Calculated properties

- Si/Ti co-substituted Pca2₁ ZrO2 (Si on 3.12% of cation sites, Ti on 3.12% of cation sites), fully relaxed, one Zr30SiTiO64 special quasirandom structure (SQS), single-domain, x_1 along the long axis and x_3 along P, with P referenced to fluorite: r2SCAN+rVV10 (remark: not checked against measurements; the polar phase is strongly distorted) piezoelectric modulus d31 5.2 pm/V, piezoelectric modulus d32 -6.9 pm/V, piezoelectric modulus d15 -2.3 pm/V, piezoelectric modulus d24 19.8 pm/V
- polar orthorhombic (Pca21) Hf0.5Zr0.5O2 with Ho on 18.8% of the cation sites and compensating vacancies on 4.69% of the O sites, fully relaxed, one Hf13Zr13Ho6O61 special quasirandom structure (SQS), single-domain, x_1 along the long axis and x_3 along P, with P referenced to fluorite: hybrid DFT (HSE06) (remark: not checked against measurements; the polar phase is strongly distorted; a more distorted form of the stress-free polar phase is lower) piezoelectric modulus d31 1.1 pm/V, piezoelectric modulus d32 -1.3 pm/V, piezoelectric modulus d15 0.6 pm/V, piezoelectric modulus d24 9.2 pm/V
- Ga/P co-substituted Pca2₁ Hf0.5Zr0.5O2 (Ga on 6.25% of cation sites, P on 6.25% of cation sites), fully relaxed, one Hf14Zr14Ga2P2O64 special quasirandom structure (SQS), single-domain, x_1 along the long axis and x_3 along P, with P referenced to fluorite: r2SCAN+rVV10 (remark: not checked against measurements) piezoelectric modulus d31 -4.0 pm/V, piezoelectric modulus d32 -3.3 pm/V, piezoelectric modulus d15 -2.2 pm/V, piezoelectric modulus d24 8.4 pm/V
- Y/P co-substituted Pca2₁ Hf0.5Zr0.5O2 (Y on 6.25% of cation sites, P on 6.25% of cation sites), fully relaxed, one Hf14Zr14Y2P2O64 special quasirandom structure (SQS), single-domain, x_1 along the long axis and x_3 along P, with P referenced to fluorite: hybrid DFT (HSE06) (remark: not checked against measurements) piezoelectric modulus d31 -9.2 pm/V, piezoelectric modulus d32 -7.0 pm/V, piezoelectric modulus d15 -6.9 pm/V, piezoelectric modulus d24 7.5 pm/V